Computed values

crystal	space group	case	functional	remark	result
NbRuCu4	F-43m	-	GGA-PBEsol	-	density of electronic states g(E) within roughly 0.4 eV on either side of the Fermi level 0.599 states/eV per atom; Voigt–Reuss–Hill shear modulus 86.45 GPa; E_VRH 229.0 GPa; C11 360.0 GPa; C12 146.2 GPa; C44 74.98 GPa
Ti4MnSe8	I-4m2	neutral native Ti interstitial (Ti_i), 26 atoms per supercell	GGA-PBEsol	-	density of electronic states g(E) within roughly 0.4 eV on either side of the Fermi level 0.667 states/eV per atom; spin polarization ratio near the Fermi energy 7.58 %; total spin moment per cell 11.27 μ_B; largest local magnetic moment (spin contribution) 4.058 μ_B
NiCu5In2	P4/mmm	neutral In vacancy (next to 12 Cu), 32-atom cell	r²SCAN	-	density of electronic states g(E) within roughly 0.4 eV on either side of the Fermi level 0.384 states/eV per atom
GaB5P6	P3m1	-	LDA	-	density of electronic states g(E) within roughly 0.4 eV on either side of the Fermi level 0.094 states/eV per atom
MgPd5Zn2	I4/mmm	-	GAM	-	density of electronic states g(E) within roughly 0.4 eV on either side of the Fermi level 0.246 states/eV per atom
Ir4Rh6Ni3Pt	P1	-	HSE06	-	density of electronic states g(E) within roughly 0.4 eV on either side of the Fermi level 0.899 states/eV per atom; enthalpy of mixing ΔH_mix from the C2/m end members Ir2Rh3Pt2 and Ir2Rh3Ni2 -0.717 meV atom⁻¹
HfTi4NbN6	P4/mmm	Zr-for-Ti substitution (ZrTi) (site 2 of 2), 1 in every 16 substituted	r²SCAN	-	density of electronic states g(E) within roughly 0.4 eV on either side of the Fermi level 0.403 states/eV per atom
ScNi2Au	P4/mmm	neutral missing Au atom (VAu), 32 atoms per supercell	r2SCAN+rVV10	doubtful	density of electronic states g(E) within roughly 0.4 eV on either side of the Fermi level 0.167 states/eV per atom
Mg2LaSi2	P4/mmm	neutral Si interstitial, 40-atom cell	optB88-vdW	-	density of electronic states g(E) within roughly 0.4 eV on either side of the Fermi level 0.309 states/eV per atom
L1₂-ordered Pt3Ag	-	Fe-for-Ag substitution (FeAg), 1 in every 8 substituted	BLYP	-	density of electronic states g(E) within roughly 0.4 eV on either side of the Fermi level 0.895 states/eV per atom; spin polarization ratio near the Fermi energy -7.14 %; total spin moment per cell 3.941 μ_B; largest local magnetic moment (spin contribution) 3.161 μ_B
Hf5C4O	C2/m	P-for-C substitution (PC) (site 1 of 2), 1 in every 12 substituted	GGA-PBEsol	-	density of electronic states g(E) within roughly 0.4 eV on either side of the Fermi level 0.224 states/eV per atom
Ba5Bi3	P63/mcm	K substituting for Ba (14-fold site), 1 in 20	GGA-PBEsol	-	density of electronic states g(E) within roughly 0.4 eV on either side of the Fermi level 0.473 states/eV per atom